DFT results

tetragonal Ni6CoMn in P4/mmm / GGA-PBEsol / lowest optical phonon at the zone centre (negative if imaginary): 162.1 cm⁻¹
monoclinic Zr2Hf4C3N3 in Cm, -2.4% (010) biaxial strain / GGA-PBE / density of states within about 0.4 eV of the Fermi level: 0.228 states/eV per atom / energy relative to the unstrained cell: 24.58 meV/atom / mean in-plane stress, positive in tension: -13.78 GPa
tetragonal AgNaSe in P4/nmm, -0.75% (001) biaxial strain / HSE / calculated smallest direct gap: 1.085 eV
monoclinic TiZrO4 in Cm, uniaxially strained by +1.6% along [010] / GGA-PBEsol / energy relative to the unstrained cell: 1.856 meV/atom / uniaxial stress, positive in tension: 3.017 GPa
orthorhombic NiCo2Mn in Pmma / PET-OMat-S (machine-learned potential) (remark: without LO-TO splitting) / highest zone-center phonon: 278 cm-1
tetragonal VTiSr2O6 in P4/mmm, -0.8% (100) biaxial strain / GGA-PBE / volume: 11.8 Å³/atom
monoclinic Al2InSc2N5 in C2/m / PW91 / electron effective mass: 0.48 m_e
rhombohedral GaScO3 in R3c / DFT-LDA / volume: 10.4 Å³/atom
wurtzite AlN, +2% biaxial (0001) strain at constant perpendicular cell length / GGA-PBEsol / calculated smallest direct gap: 3.673 eV [lab value: unstrained AlN (wurtzite, P63mc): band gap 6.1 eV (0 K)]
willemite-II Si3N4 in I-43d, +2.4% uniaxial strain along [001], other dimensions held / GGA-PBE / uniaxial stress, positive in tension: 8.713 GPa
Bi6SSe2Te6, sheet / r²SCAN (remark: doubtful) / electron affinity: 4.27 eV
rhombohedral Ti2CaBaO6 in R3m / r²SCAN / formation energy: -3.38 eV/atom